Simulation summary

Formula  Case  Functional  Remark  Result
aqueous Si(OH)3-Si(OH)3  before any attack on the bond shown by the dash  B3LYP-D4/C-PCM  -  length of the Si–Si bond to the leaving group 2.336 Å
interstitial O near the interface of orthorhombic Hf0.5Zr0.5O2(100) on amorphous SiO2  0.8 Å into the amorphous SiO2 from interface 2, bonded to 1 O + 1 Si at charge +2, bonded to 1 Hf + 2 Si at charge -2  TASK  one site in one model; shallow levels aren't counted; includes a wider rearrangement of the stack; its rebonding leaves an atom further out short of a bond  stable charge state with the Fermi level at the VBM of orthorhombic Hf₀.₅Zr₀.₅O₂ 2 e; lowest-formation-energy charge state at the CBM of orthorhombic Hf₀.₅Zr₀.₅O₂ -2 e
clean β-Ga₂O₃(010) surface  band of the antisymmetric C-H stretch of CH3 bonded to Si (4 modes per cell) at the reacting site after the step SiMe3(NMe2) → SiMe3* + NMe2*, 1.4 nm² cell  rev-vdW-DF2  the product may have lower forms  mean length of the bonds involved in the stretch 1.104 Å
anatase TiO₂(001) hydroxylated to 4.7 terminal OH groups/nm²  N atom (in C6H16N2Ti; bonded to 2 C and Ti; one of 2 alike) of the adsorbed product of the step O-H* + O-Ti(NEtMe)3* → (O)2Ti(NEtMe)2* + HNEtMe (earlier: Ti(NEtMe)4 binds at O-H and loses NEtMe as HNEtMe), coverage 0.78 per nm²  r2SCAN on r2SCAN+rVV10 geometries  the real surface's full reconstruction is left out; the product may have lower forms  ground-state QTAIM charge of N -1.23 e; Bader charge of N with the core hole (hole charge included) -1.17 e; ΔN_Bader of the adsorbate (core-hole state minus ground state, overestimates charge transfer) 0.23; difference between the highest and lowest initial-state N 1s shifts of like atoms 0.22 eV
polar orthorhombic ZrO₂ (space group Pca2_1) with 3.12% of the cations replaced by Ge and 3.12% by Sn  stress-free, one quasi-random Zr30GeSnO64 cell, lowest unconstrained path found for polarization reversal in 32 formula units  r2SCAN+rVV10  not checked against measurements  ΔEsw (switching barrier) 14.5 meV per formula unit
amorphous In-Ga-Zn oxide (In:Ga:Zn = 5:1:6)  In atom (with a share of the trapped electrons; neighbours O at 2.10, 2.29 and 2.31 Å; nearest metal In at 3.26 Å; 1.68 Å from the defect) at an O vacancy with one H 3.2 Å away (charge -1; as H on metal; the missing O was bonded to 1 In, 1 Ga and 1 Zn; the metals nearest to the vacant site are In at 1.7 Å, In at 2.0 Å, In at 2.3 Å, Zn at 2.3 Å and Zn at 3.7 Å)  r2SCAN  a learned potential made the glass; the structure isn't a minimum in HSE06; metals trap two of the electrons, and in HSE06 such forms are almost never as stable as charge +1  gain ΔNs in sphere-integrated s-state occupation, referenced to the same atom in the defect-free system 0.14
polar orthorhombic (Pca21) HfO2 with Si on 3.12% of the cation sites and Ti on 3.12% of the cation sites  stress-free, one quasi-random Hf30SiTiO64 cell, uniform polarization reversal with oxygen crossing the cation planes, through Pbcm  r2SCAN  the same calculation in r2SCAN+rVV10 missed its lab check; real films switch at far lower fields  intrinsic Ec from the steepest slope of the path (forward) 20.4 MV/cm; intrinsic coercive field for backward switching, from the steepest slope of the energy path 20.1 MV/cm
reaction Sc(Me-amd)3* → Sc(Me-amd)2* + Me-amd* on Sc/Si-terminated ScSi(010) (axes c < a < b)  Me-amd: N,N'-dimethylacetamidinate  rev-vdW-DF2  this method missed its lab check; DFT didn't follow the whole path  intrinsic activation energy of the surface step, from the adsorbed reactant 0.88 eV; saddle-point energy with respect to the gaseous reactant -3.17 eV